Simulation summary

Q: What does DFT-PBEsol give for PdIr₃SiGe₃ (space group Pm, No. 6) (in the unit cell of PdNi₃SiGe₃)?
A: The average nearest-neighbour interatomic distance is 2.387 angstrom and the average distance from the Ir site to its 10 nearest neighbors is 2.579 angstrom.

Q: What does DFT-PBE give for W₂TeO₉ (space group Cmmm, No. 65) (applied [100]–[001] shear of +1.5%)?
A: The average nearest-neighbour interatomic distance is 1.917 angstrom, the min. W–1NN distance is 1.915 angstrom and the maximum distance from W to its first-shell neighbors is 1.920 angstrom.

Task: estimate the DFT-PBE result for MnPdCo₂ (space group P4mm, No. 99) (+1.5% [001] uniaxial strain, lateral dimensions fixed).
Answer: average nearest-neighbour interatomic distance 2.531 angstrom, min. Co–1NN distance 2.423 angstrom and maximum distance from Co to its first-shell neighbors 2.969 angstrom

Task: estimate the DFT-PBEsol result for TlInSeTe (space group Ima2, No. 46) (+2% biaxial strain parallel to (010), zero out-of-plane strain).
Answer: average nearest-neighbour interatomic distance 2.897 angstrom, min. Tl–1NN distance 3.494 angstrom and maximum distance from Tl to its first-shell neighbors 3.571 angstrom

Q: What does DFT-PBEsol give for RuVO₄ (space group Cmmm, No. 65) (+3% biaxial strain parallel to (001), zero out-of-plane strain)?
A: The average nearest-neighbour interatomic distance is 1.942 angstrom, the min. V–1NN distance is 1.915 angstrom and the maximum distance from V to its first-shell neighbors is 1.951 angstrom.

Task: estimate the PBE+D3(BJ) result for In₂S₃ (diindium trisulfide) (space group R3̄m, No. 166) (in the unit cell of Sb₂S₃).
Answer: average nearest-neighbour interatomic distance 2.607 angstrom and average distance from the In site to its 6 nearest neighbors 2.702 angstrom

Task: estimate the DFT-PBEsol result for C54 TiGe2 (space group Fddd) (+3% shear strain between [001] and [010]).
Answer: average nearest-neighbour interatomic distance 2.605 angstrom, min. Ti–1NN distance 2.605 angstrom and maximum distance from Ti to its first-shell neighbors 2.886 angstrom

Q: What does DFT-r2SCAN give for PtAg₄ (space group Im3̄m, No. 229) (in the unit cell of PtHg₄)?
A: The average nearest-neighbour interatomic distance is 2.729 angstrom and the average distance from the Ag site to its 2 nearest neighbors is 2.729 angstrom.

Task: estimate the DFT-PBEsol result for In4Si3O12 (space group I-43d) (on the lattice of Bi4Si3O12).
Answer: average nearest-neighbour interatomic distance 1.759 angstrom and average distance from the In site to its 3 nearest neighbors 2.109 angstrom

Q: What does DFT-PBEsol give for VNbO4 (space group Cmmm) (on the lattice of CrNbO4)?
A: The average nearest-neighbour interatomic distance is 1.962 angstrom and the average distance from the V site to its 6 nearest neighbors is 1.962 angstrom.

Task: estimate the DFT-PBE result for 4H-Ge (space group P63/mmc) (+2.25% biaxial strain in the (0001) plane, other dimensions held).
Answer: average nearest-neighbour interatomic distance 2.523 angstrom, min. Ge–1NN distance 2.509 angstrom and maximum distance from Ge to its first-shell neighbors 2.540 angstrom

Q: What does DFT-PBEsol give for PtAl₃ (space group R3̄m, No. 166) (in the unit cell of NiAl₃)?
A: The average nearest-neighbour interatomic distance is 2.600 angstrom and the average distance from the Pt site to its 6 nearest neighbors is 2.568 angstrom.

Task: estimate the DFT-PBE result for Ti₂NbTa₂C₅ (space group C2/m, No. 12) (+2.25% biaxial strain parallel to (100), zero out-of-plane strain).
Answer: average nearest-neighbour interatomic distance 2.198 angstrom, min. C–1NN distance 2.176 angstrom and maximum distance from C to its first-shell neighbors 2.295 angstrom

Q: What does DFT-r2SCAN give for Ca₂SrP₂O₈ (space group R3̄m, No. 166) (+3.6% [0001] uniaxial strain, lateral dimensions fixed)?
A: The average nearest-neighbour interatomic distance is 1.757 angstrom, the min. O–1NN distance is 1.540 angstrom and the maximum distance from O to its first-shell neighbors is 1.545 angstrom.

Q: What does DFT-PBEsol give for AgAl (space group R-3m) (+2.4% biaxial strain in the (0001) plane, other dimensions held)?
A: The average nearest-neighbour interatomic distance is 2.794 angstrom, the min. Ag–1NN distance is 2.794 angstrom and the maximum distance from Ag to its first-shell neighbors is 2.990 angstrom.

Q: What does DFT-PBEsol give for YbGeP₂ (space group P3m1, No. 156) (in the unit cell of EuGeP₂)?
A: The average nearest-neighbour interatomic distance is 2.403 angstrom and the average distance from the Yb site to its 4 nearest neighbors is 2.742 angstrom.